Computed values

Task: estimate the r²SCAN+rVV10 result for a P63mc ZnO(10-10)/I4/mmm Ca2ZnN2(001) junction, fit 2.
Answer: ideal work of separation 1.35 J m-2, shortest nearest-neighbor distance across the interface 2.01 Å and potential step due to the interface dipole 1.99 eV

Q: What does r²SCAN+rVV10 give for P63/mmc C(0001) on P42/mbc SeO2(100) (remark: this method failed a lab check: work of separation)?
A: The ideal work of separation is 0.154 J m-2.

Task: estimate the r²SCAN+rVV10 result for a R-3m Ba2PCl(01-12)/P63/mmc Na3As(10-10) junction.
Answer: ideal work of separation 0.711 J m-2, shortest nearest-neighbor distance across the interface 2.72 Å and potential step due to the interface dipole -1.33 eV

Q: What does r²SCAN+rVV10 give for a R-3m MgAl2Se4(0001)/C2/c NdNbO4(110) junction, fit 2?
A: The ideal work of separation is 0.356 J m-2, the shortest nearest-neighbor distance across the interface is 3.21 Å and the potential step due to the interface dipole is 0.0744 eV.

Task: estimate the r²SCAN+rVV10 result for a Pnnm Zr2Se(010)/Fm-3m Al(111) junction, fit 2.
Answer: ideal work of separation 2.26 J m-2, shortest nearest-neighbor distance across the interface 2.63 Å and ΔΦ (Zr2Se relative to Al) -0.465 eV

Task: estimate the r²SCAN+rVV10 result for a Pbam PbZrO3(001)/I41/amd BaCu2O2(001) junction.
Answer: ideal work of separation 2.41 J m-2, shortest nearest-neighbor distance across the interface 1.96 Å and potential step due to the interface dipole 1.27 eV

Q: What does r²SCAN+rVV10 give for Fm-3m Cu(110) on I-42d CdSnAs2(110) (remark: this method failed a lab check: work of separation)?
A: The ideal work of separation is 2.05 J m-2.

Q: What does r²SCAN+rVV10 give for a P-6m2 WC(10-10)/P4mm BaTiO3(100) junction (remark: this method failed a lab check: work of separation)?
A: The ideal work of separation is 1.47 J m-2.